Computed values

compound & symmetry & system & method & remark & specific surface energy [J m-2] & experiment \\
\hline
GaNi$_{2}$Sb & Pmn2$_{1}$ & (100) surface, 5.5-Å-thick slab & DFT (PBE) & - & 1.1 & - \\
BaSeS & Cc & (010) surface, 7.4 Å film & DFT (PBE) & - & 0.5 & - \\
AlInN$_{2}$ & P3m1 & (11$\bar{2}$0) surface, 5.0-Å-thick slab & DFT (PBEsol) & - & 1.7 & - \\
Pt$_{2}$SrBaSb$_{6}$ & Amm2 & (110) surface, 5.3-Å-thick slab & DFT (PBE) & - & 0.2 & - \\
In$_{2}$PSb & P3m1 & (11$\bar{2}$0) surface, 8.7-Å-thick slab & PET-OMat-S (machine-learned potential) & - & 0.3 & - \\
Al$_{3}$As$_{2}$Sb & P3m1 & (11$\bar{2}$0) surface, 4.1-Å-thick slab & DFT (PBE) & doubtful: it includes the strain energy of another functional's geometry & 0.5 & - \\
lithium hexafluorotitanate (Li$_{2}$TiF$_{6}$) & P4$_{2}$/mnm & (001) surface, 4.5-Å-thick slab & DFT-LDA & - & 0.5 & - \\
Al$_{2}$Ga$_{2}$InSb$_{5}$ & R3m & (11$\bar{2}$0) surface, 8.8-Å-thick slab & DFT (PBEsol) & - & 0.5 & - \\
bcc niobium & - & (110) surface, 9.2-Å-thick slab & DFT (PBE) & doubtful: it includes the strain energy of another functional's geometry & 2.1 & Nb (Im-3m): mean surface energy = 2.1 J/m² (high temperature, near melting point) \\
IrRu & P$\bar{6}$m2 & (11$\bar{2}$0) surface, 5.4-Å-thick slab & DFT (PBE) & doubtful: it includes the strain energy of another functional's geometry & 3.3 & - \\
PdPtGeSi & Pmc2$_{1}$ & (010) surface, 6.2-Å-thick slab & DFT (PBE) & - & 1.6 & - \\
CrB-type YGe & Cmcm & (010) surface, 16.1 Å film & DFT (PBEsol) & - & 1.1 & - \\